We ran r2SCAN ΔSCF on r2SCAN+rVV10 geometries on a surface Al atom (bonded to F and 2 N, and to F of the adsorbate; 1.8 Å below the adsorbate-free surface's top heavy atom) beside reacted CF2 (split into C (on Al and N) and 2 × F (on Al)) on AlN(0001) with 75% F coverage relative to the top-layer Al sites (adsorbate coverage of 1.00 per nm²) (remark: its lab check passed, but had no case like this; the slab has an unscreened polarization field; the slab's own field lowers the top's lines by roughly 0.55 eV against the substrate's; its calibration, in a metal, may not carry over; other products may be lower) and found that its Al 2p3/2 binding energy (referenced to the vacuum level of the adsorbate-free surface, calibrated to one measured line) is 80.81 eV.
We ran r2SCAN ΔSCF on r2SCAN+rVV10 geometries on a surface Al atom (bonded to 4 O, and to O of the adsorbate; 1.8 Å below the adsorbate-free surface's top heavy atom) beside intact adsorbed Hf(OiPr)4 on amorphous Al2O3 surface at a coverage of 7.2 OH per nm² (adsorbate coverage of 0.45 per nm²) (remark: its lab check passed, but had no case like this; one small patch, and a learned potential made the glass; the surface is metastable, as it has a lower form; its calibration, in a metal, may not carry over) and found that its Al 2p3/2 binding energy (referenced to the vacuum level of the adsorbate-free surface, calibrated to one measured line) is 79.50 eV.